Formula & Symmetry & Case & Theory & Remark & Result \\
\hline
amorphous In-Ga-Zn oxide (In:Ga:Zn = 2:1:3) & - & Zn atom (bonded to 6 O; 2.87 Å from the defect) at interstitial H (charge +1; as a hydroxyl; nearest metals Ga at 2.5 Å, In at 2.5 Å, Ga at 2.8 Å, Zn at 2.9 Å and In at 2.9 Å) & r²SCAN & such values missed their lab check; a learned potential made the glass & C_Q(⁶⁷Zn) -12.6 MHz; electric field gradient asymmetry parameter 0.36 \\
otherwise clean (10-10)-oriented GaN surface & - & reaction H2(g) + Cl* → H* + HCl(g) (exchange with a surface group; the molecule's H atom bonds to the surface group's Cl atom, and the rest of the molecule stays on the surface) at a surface Ga atom, H* on an N next to the site, 1.32 nm² cell & RPBE//r2SCAN+rVV10 & not checked against measurements; the products lie above the transition state; the saddle covers only part of the step & activation energy with respect to the adsorbed reactant 0.55 eV; ETS − E(separated reactants) 0.61 eV; overall activation energy, largest rise from any state to a later one, with desorption included 0.94 eV \\
Ti2N & P42/mnm & Zn on Ti's site & optB86b-vdW on r2SCAN geometries & not checked against measurements & heat of solution of zinc (references: bulk Zn and bulk Ti) 3.17 eV \\
amorphous HfO2/monolayer WS2 stack & - & Hf atom (bonded to 5 O at 2.00 to 2.29 Å and 1 Hf at 3.79 Å; 2.0 Å from the defect's centre; 5.5 Å into the amorphous HfO2 from the interface) at an O vacancy (charge 0; 4.2 Å into the amorphous HfO2 from the interface) in a stack & r2SCAN ΔSCF on HSE06+D3(BJ) geometries & atoms' shifts narrowly missed their lab check; one small model of the interface; the frozen core made Hf's shifts 21% too large in test molecules & ΔEB(Hf 4f) relative to the same atom in the defect-free system -0.48 eV \\
the reaction CH3F* → CH3* + F* on Al-terminated D023-ZrAl3(110) & - & - & rev-vdW-DF2 & this method missed its lab check & reaction barrier measured from the adsorbed reactant 0.47 eV; transition-state energy referenced to the vapour-phase reactant 0.18 eV \\
Cu & Fm-3m & Au impurity on the (111) surface, surface: vicinal (332) (unreconstructed), step: B (close-packed, triangular microfacet), terrace width: 11.7 Å, line density: 1 Au/7.6 Å of step, site: substitutional Au_Cu (top layer, step foot) & PBEsol & - & height relative to the unrelaxed step edge -1.93 Å; lateral offset from the unrelaxed step edge toward the lower terrace 0.85 Å; minimum Au-Cu distance 2.53 Å \\
decomposition of adsorbed BOC(CH3)(CHC(CH3)(O)) to adsorbed acetylacetonate and adsorbed atomic boron on the (111) surface of molybdenum & - & acac: acetylacetonate & RPBE//rev-vdW-DF2 & not checked against measurements & reaction energy with each species adsorbed separately -0.13 eV \\
BaTiO3 & P4mm & tetragonal perovskite cell, (010) plane sheared in [101], only that shear stress nonzero & r²SCAN & in r2SCAN the structure is unstable, or nearly so, even before it's strained; the structure may change to another form before the highest stress & relative volume change at 31.5% shear strain 17.7 %; relative volume change at 35% shear strain 19.2 %; relative volume change at 35.9% shear strain 19.6 % \\
a-In–Ga–Zn–O with cation ratio In:Ga:Zn = 2:1:2 & - & O atom (bonded to 2 In and 1 Zn; to 2 In, 1 Ga and 1 Zn without the defect; 3.10 Å from the defect) at interstitial H (charge +1; as a hydroxyl; nearest metals Zn at 2.5 Å, In at 2.7 Å, Zn at 2.7 Å, In at 2.8 Å and In at 3.5 Å) & HSE06 on r2SCAN geometries & such values missed their lab check; a learned potential made the glass; includes a lasting rearrangement of the glass; the sign means little, as η is near 1 & nuclear quadrupole coupling constant C_Q of ¹⁷O -3.70 MHz \\
substitutional Ga on the Zr site in amorphous ZrB2 & - & avg. over sites & RPBE on r2SCAN geometries & not checked against measurements; a learned potential made the glass; some hops differ from the host atom's; sites were chosen for an easy hop of the host's atom & solute–vacancy binding energy for an adjacent Zr vacancy (positive = attraction) 0.21 eV \\
4H-SiC & P6_3mc & vacancy–gallium complex (V_C–Ga_Si), 4H polytype, charge 0, spin 1/2, on the hexagonal site of Si and the quasi-cubic site of C, about Cs symmetry, nucleus: Si with 4 C at 1.88 to 1.91 Å, 3.05 Å from the atom with the most spin & PBEsol on HSE06 geometries & the isotropic part lacks core polarization & ²⁹Si isotropic hyperfine coupling constant -19.1 MHz; b(²⁹Si) (A∥ = a + 2b) -2.61 MHz \\
α-Al2O3 & - & hafnium–germanium complex (Hf_Al–Ge_Al), lowest-energy structure taken separately for each charge & HSE06 & not checked against measurements & charge-state transition level (0/-) referenced to the VBM 6.79 eV; pressure coefficient of the (0/-1) charge transition level with respect to the valence band edge 23 meV/GPa; linear pressure coefficient of E_CBM − ε(0/-1) 29 meV/GPa \\
diamond-cubic Ge & Fd-3m & sulfur–gallium complex (S_Ge–Ga_Ge), at the measured lattice, charge 0, spin 1/2, about C3v symmetry, nucleus: Ga with 3 Ge at 2.43 Å and 1 S at 2.52 Å, part of the defect, 4.03 Å from the atom with the most spin & DD-PBE0 on HSE06 geometries & the cell is far too small for this state; sensitive to the k-mesh; the isotropic part lacks core polarization & gallium-69 contact hyperfine constant 27.2 MHz; anisotropic part (A∥ − a_iso)/2 of the ⁶⁹Ga hyperfine interaction 2.10 MHz \\
individual aluminum atom adsorbed on the (111) surface of silver under an equibiaxial compressive strain of 3% & - & - & transition-state theory on PBEsol with r2SCAN+rVV10's prefactor & not checked against measurements; only a scale, as the barrier is under 3 kT & per-path rate constant for hopping in the lowest-barrier direction at 25 °C 1.9e+11 s⁻¹; per-path rate constant for hopping in the lowest-barrier direction at 100 °C 3.2e+11 s⁻¹; per-path rate constant for hopping in the lowest-barrier direction at 250 °C 5.7e+11 s⁻¹; per-path rate constant for hopping in the lowest-barrier direction at 400 °C 7.9e+11 s⁻¹ \\
TaN & P-62m & indium replacing nitrogen, element-rich limits at μi = μi(pure element) or where a vacancy formation energy reaches zero, other compounds neglected & r²SCAN & not checked against measurements; may not be converged with the cell's size & solution energy of In under Ta-rich conditions, relative to bulk In 9.44 eV; solution energy of In under N-rich conditions, relative to bulk In 12.14 eV \\
GeTe & R3m & polar rhombohedral structure, in tension along [10-11], other stresses relaxed & r²SCAN & - & smallest Christoffel matrix eigenvalue ρv² over all directions at 12.5% tensile strain 1.2 GPa \\
reaction of SiF3(AsH2) with H2O in water to give SiF3(OH) and AsH3 & - & pure water as a continuum only, non-dissociated solutes at 1 mol/L & r2SCAN-D4/SMD//B3LYP-D4 & checked against only a few measurements & ΔG at 25 °C -82.9 kJ mol⁻¹ \\
a-InGaZnO4 with OH coverage of 6.9 nm⁻² & - & Sn atom (in C5H14NOSn; bonded to O, C and N, and to 2 O of the surface) of the adsorbed product of the step O-Sn(iPr)(NMe2)2* + H2O → O-Sn(iPr)(NMe2)(OH)* + HNMe2 (earlier: Sn(iPr)(NMe2)3 binds at O-H and loses NMe2 as HNMe2), adsorbed at an areal density of 0.86/nm² & HSE06 ΔSCF on r2SCAN+rVV10 geometries & not checked against measurements; one small patch, and a learned potential made the glass; the surface is metastable, as it has a lower form; the product may have lower forms & core-level Sn 3d5/2 binding-energy shift (relative to Sn bonded to 3 N and C in gaseous Sn(iPr)(NMe2)3) -0.07 eV \\
hydroxylated In2O3 (bixbyite) (111), 3.4 bridging OH/nm^2 & - & reaction O-InMe(dmp)* + H2O → O-In(OH)(dmp)* + CH4 (co-reactant's ligand exchange; following O-H* + InMe2(dmp) → O-InMe(dmp)* + CH4; the grafted In is bonded to one O and one OH of the surface; dmp = 3-dimethylaminopropyl), slab model with a 1.78 nm² lateral cell & RPBE//r2SCAN+rVV10 & r2SCAN+rVV10 missed its lab check on barriers; a higher saddle may lie on the way; the barrier may be largely the molecule's release from another site; the saddle covers only part of the step & activation energy with respect to the adsorbed reactant 1.25 eV; ETS − E(separated reactants) 0.77 eV; barrier for the back reaction of the adsorbed products 1.43 eV \\
gaseous CF3CO & - & name: trifluoroacetyl radical & binary-encounter-Bethe (BEB) theory on G0W0 levels//ωB97X-D3(BJ) & not checked against measurements & electron energy at the ionization cross section maximum 112 eV \\
GaN (space group P63mc) doped with 1.2×10²¹ cm⁻³ Sb (2.78% of the N sublattice) & - & neutral dopants on a regular lattice, r2SCAN cell of the dopant-free crystal, SOC off & HSE06 on r2SCAN geometries & not checked against measurements & calculated band center of the lowest impurity band in the band gap, measured from the valence band maximum 0.59 eV; calculated lower band edge of the lowest impurity band inside the band gap above the valence-band top 0.54 eV; calculated E_top − E_VBM of the lowest in-gap impurity band 0.81 eV; filling of the lowest impurity band in the gap 100 %; share on Sb of the lowest impurity band in the gap 42 %; Sb neighbor projection of the lowest in-gap impurity band 20 % \\
HCl on Si-terminated CoSi2(111) with 9.9 Cl atoms per nm² preadsorbed & - & slab area 1.12 × 10⁻¹⁴ cm² per cell & rev-vdW-DF2 & this method missed its lab check on clean surfaces; the surface itself rearranges; the layer rearranges into a lower form than its reference; the layer has a lower arrangement that the search missed; may include a further rebuilding of the surface & binding energy to the surface (negative if bound) -0.24 eV; ΔE_ads relative to the clean surface (positive = weaker adsorption) -0.01 eV \\
a-SiO2 (normal density, bond-switching model) & - & one Xe atom, at one cell's bottleneck, in a ring of 7 Si and 7 O atoms, centred 2.25 Å from the nearest atom of the undisturbed glass, closest contact Xe to O 2.77 Å, at the transition state & r2SCAN+rVV10 & the glass is a bond-switching model & Bader effective charge of xenon 0.06 e; maximum atomic displacement of the glass 0.66 Å; deformation energy of the glass 1.07 eV \\
a-In–Ga–Zn–O with cation ratio In:Ga:Zn = 1:3:2 & - & O atom (bonded to 2 Ga and 1 Zn; 3.78 Å from the defect) at interstitial H (charge -1; as H on metal; nearest metals Ga at 1.6 Å, Zn at 2.3 Å, Zn at 2.4 Å, Ga at 2.7 Å and Zn at 3.1 Å) & r²SCAN & not checked against measurements; a learned potential made the glass; usually not the lowest form at this charge; without the cell's charged background, about 0.2 eV higher per unit of positive charge; with the core hole its sign may differ & ΔEB(O 1s, initial state) with respect to the pristine-film O average -0.01 eV; defect-induced initial-state shift in the O 1s binding energy of the same atom 0.02 eV \\